Simulation summary

With MACE-MPA-0 (machine-learned potential), we obtain for the chromium copper zinc nitride CrCu₂ZnN [#123] (-3% biaxial strain parallel to (001)) a cell volume per atom of 11.3 A^3/atom.

Calculations on Ni2O3 [Ia-3] with SevenNet-0 (machine-learned potential) yield a B_0 of 113 GPa.

Calculations on body-centered cubic gold with DFT-PBEsol yield a N(E) within ~0.2 eV of E_F of 0.278 states/eV per atom and a ⟨v_F⟩ of 14.06 10⁵ m/s.

With DFT-PBEsol, we obtain for RuCu7 [Fm-3m] a cell volume per atom of 11.7 A^3/atom.

With DFT-PBEsol, we obtain for the rubidium dysprosium oxide RbDyO₂ [#166] a ⟨v_F⟩ of 0.466 10⁵ m/s, a spin polarization ratio near the Fermi energy of -100 % and a maximum spin magnetic moment on a single atom of 4.809 μB.

With r2SCAN+D3(BJ), we obtain for Sc2Si4O11 [P-1] a lattice constant a of 5.288 Å, a lattice constant b of 5.293 Å, a lattice parameter c of 9.828 Å, a ρ_calc of 2.588 g/cm³, a mean nearest-neighbour distance of 1.664 Å and a minimum first-shell coordination distance d_min of Sc of 1.816 Å.

With DFT (LDA), we obtain for strontium trisulfide [#113] a theoretical E_g^dir of 1.423 eV.

With DFT-PBEsol, we obtain for BaHOBr [#186] a conduction-band effective mass of 0.36 m₀.